Computed values

According to SevenNet-0 (machine-learned potential), trigonal ordered ZnSe0.5Te0.5 (#156) has a lowest optical phonon at the zone centre (negative if imaginary) of 44.07 cm⁻¹.
At the PET-OMat-S (machine-learned potential) level, Ti3Pd4NiSi8 (Pm) shows a lowest optical phonon at the zone centre (negative if imaginary) of 56.99 cm⁻¹.
According to DFT (PBEsol), a sheet of ScSbSeTe2 (+2% biaxial strain in its plane) has a lowest optical phonon at the zone centre (negative if imaginary) of 52.01 cm⁻¹.
At the rev-vdW-DF2 level, tetragonal iron(II) sulfide (#129) shows a density of states within about 0.2 eV of the Fermi level of 0.527 states/eV per atom and a mean Fermi velocity of 3.122 10⁵ m/s.